{"compound": "Y2W2O9", "space_group": "P21/c", "method": "r2SCAN shifted to the HSE06 gap", "direct absorption onset at α = 1 μm⁻¹ [eV]": 4.72, "calculated optical absorption onset relative to Eg [eV]": 0.03, "direct absorption onset at α = 10 μm⁻¹ [eV]": 4.78, "α_direct at λ = 589 nm [per μm]": 0.00, "limiting efficiency of a 0.5-micrometre-thick solar cell based on the direct absorption spectrum [%]": 0.0}
{"compound": "Sc6UO12", "space_group": "R-3", "method": "r2SCAN shifted to the HSE06 gap", "direct absorption onset at α = 1 μm⁻¹ [eV]": 4.23, "calculated optical absorption onset relative to Eg [eV]": 0.31, "direct absorption onset at α = 10 μm⁻¹ [eV]": 4.93, "α_direct at λ = 589 nm [per μm]": 0.00, "limiting efficiency of a 0.5-micrometre-thick solar cell based on the direct absorption spectrum [%]": 0.0}
{"compound": "CsPuH2F6", "space_group": "C2/c", "method": "r2SCAN shifted to the HSE06 gap", "direct absorption onset at α = 1 μm⁻¹ [eV]": 3.89, "calculated optical absorption onset relative to Eg [eV]": 0.25, "direct absorption onset at α = 10 μm⁻¹ [eV]": 7.86, "α_direct at λ = 589 nm [per μm]": 0.00, "limiting efficiency of a 0.5-micrometre-thick solar cell based on the direct absorption spectrum [%]": 0.2}
{"compound": "C12H16Br2CuN8", "space_group": "C2/c", "method": "r2SCAN+rVV10 shifted to the HSE06 gap", "direct absorption onset at α = 1 μm⁻¹ [eV]": 4.34, "calculated optical absorption onset relative to Eg [eV]": 0.34, "direct absorption onset at α = 10 μm⁻¹ [eV]": 6.50, "α_direct at λ = 589 nm [per μm]": 0.00, "limiting efficiency of a 0.5-micrometre-thick solar cell based on the direct absorption spectrum [%]": 0.0}